Computed values

Crystal, Space group, System, Method, Remark, E_f [eV/atom]
intermetallic Sc₂OsNi, "P4/mmm, tetragonal", -, revTPSS, doubtful: it includes the strain energy of another functional's geometry, -0.43
Ca₄SbSe₂Cl, "I4/mmm, tetragonal", -, DFT (r2SCAN), -, -2.02
barium strontium tin selenide BaSrSn₂Se₄, "P2/m, monoclinic", -, optB88-vdW, -, -1.42
scandium titanium boride ScTi₂B₆, "P6/mmm, hexagonal", -, DFT (r2SCAN), -, -1.05
Mg₅Be₂S₄Se₃, "R3m, rhombohedral", -, hybrid DFT (HSE06), doubtful: it includes the strain energy of another functional's geometry, -1.29
TiZrN₂H₂, "P4mm, tetragonal", -, hybrid DFT (HSE06), doubtful: it includes the strain energy of another functional's geometry, -0.89
Cs₂GeCl₅Br, "I4mm, tetragonal", -, DFT (LDA), doubtful: it includes the strain energy of another functional's geometry, -1.82
Ru₂PtCuCo₂Si₆, "Pm, monoclinic", -, DFT-PBEsol, -, -0.34
TaAgCu, P4/nmm, -, PET-OMat-S (machine-learned potential), -, 0.07
cesium thallium chloride CsTlCl₃, "Pm3̄m, cubic", -, MACE-MPA-0 (machine-learned potential), -, -1.42
HSbTe₂, "C2/m, monoclinic", -, PET-OMat-S+D3(BJ) (machine-learned potential), -, 0.05
intermetallic Co₅Pd₃, "Pmm2, orthorhombic", -, PET-OMat-S (machine-learned potential), -, 0.06
gallium bismuth oxide GaBiO₂, "C2/m, monoclinic", -, DFT (r2SCAN), -, -1.41
rubidium copper fluoride RbCuF₆, "R3̄m, rhombohedral", -, rSCAN, doubtful: it includes the strain energy of another functional's geometry, -1.56
scandium vanadium chromium oxide ScVCr₂O₆, "R3, rhombohedral", -, MS-PBEl, not the ground state; doubtful: it includes the strain energy of another functional's geometry, -2.52
cadmium mercury selenide Cd₃HgSe₄, "Pmm2, orthorhombic", -, DFT-PBEsol, -, -0.48
InSb2Al2P5, C2221, -, DFT (r2SCAN), -, -0.05
scandium gallium oxide Sc₃GaO, "Pmmm, orthorhombic", -, BEEF-vdW, doubtful: it includes the strain energy of another functional's geometry, -1.44
Cd5SeTe4, I-4m2, -, MACE-MPA-0 (machine-learned potential), -, -0.51
HfS, P63/mmc, -, DFT (LDA), -, -1.71
KRbH₂I₄, "I4, tetragonal", -, DFT (r2SCAN), -, -0.98
Mg2AgGaSeO3, Cm, -, DFT (r2SCAN), -, -1.79
hafnium niobium telluride HfNbTe₄, "P3̄m1, trigonal", -, hybrid DFT (HSE06), doubtful: it includes the strain energy of another functional's geometry, -0.72
Nb₂SSeTe₂, "P3m1, trigonal", P3m1 order with 10% unlike pairs, r2SCAN+rVV10, -, -0.82